We ran r²SCAN + Landauer transport on the silver-containing Σ = 3 (112)[1-10] symmetrical tilt boundary in face-centred cubic Cu (substituted for Cu, areal solute concentration 1.6 atoms/nm²) (remark: this method missed its lab check on pure metals' clean boundaries; may not be converged) and found that its solute-induced increase in specific grain boundary resistance is 0.021 fΩ m², its specific resistance is 0.126 fΩ m², its mean probability of electron backscattering at the interface is 12.4 % and its Landauer–Büttiker conductance per unit area is 0.9870 ×10¹⁵ S/m².